DFT results

r²SCAN run on PtPdFe (P3m1, no. 156) (remark: the magnetic order is undecided) finished: largest atomic magnetic moment = 3.28 μ_B, magnetic polarization J = 0.00 T, magnitude of the spin polarization at the Fermi level = 0.00 %, E(lowest non-FM order) − E(FM) = -2 meV per magnetic atom
r²SCAN run on ZnCr₃N (P-4m2, no. 115), (0 0 1) surface plane finished: specific surface energy = 1.70 J/m^2
r²SCAN run on YLi (P2₁/m, no. 11) finished: formation energy per atom = 0.03 eV atom⁻¹
r2SCANh run on ZrSc₂MgO₆ (R3, no. 146) finished: volume = 11.6 Å³ per atom